Computed values

Formula & Symmetry & System & Method & Remark & Work function [eV] \\
\hline
orthorhombic Ta$_2$VRu$_5$(100) surface & Pbam & thickness t = 13.3 Å & r²SCAN+SOC & - & 4.08 \\
Zr4SnC2Sb & P-6m2 & (11-20) surface, 8.4 Å film & r²SCAN+SOC & - & 3.68 \\
monoclinic La$_2$WMoC$_3$(010) surface & Cm & thickness t = 6.8 Å & r2SCAN & - & 2.79 \\
orthorhombic Mn$_5$Ga$_6$(001) surface & Immm & thickness t = 17.7 Å & HSE12 & - & 4.25 \\
tetragonal La$_2$ScTe$_2$S$_2$(100) surface & I4/mmm & thickness t = 9.5 Å & HSE06 & - & 3.06 \\
Pd$_5$BiSe$_2$ & - & freestanding sheet & optB88-vdW & - & 4.82 \\
InSb$_5$Se$_4$Te$_5$ & - & neutral $\mathrm{Sb_{Se}}$ (site 1 of 4) in a sheet, calculated in a cell of 30 atoms & HSE06 & doubtful & 5.16 \\
Nb2ZnAl3 & P63/mmc & (10-10) surface, 13.3 Å film & HSE06 & - & 4.23 \\
monoclinic RuSnSe(001) surface & P2$_1$/c & thickness t = 8.8 Å & PBEsol & - & 4.60 \\
Ti3Al & P63/mmc & (10-10) surface, 4.9 Å film & HSE06 & doubtful & 3.52 \\
monoclinic Hf$_2$Nb$_3$TiC$_6$(100) surface & C2/m & thickness t = 9.5 Å & r2SCAN & - & 3.55 \\
WCr & - & (001) slab, about 12 Å thick, with molybdenum in place of the outermost tungsten & PBEsol & - & 4.13 \\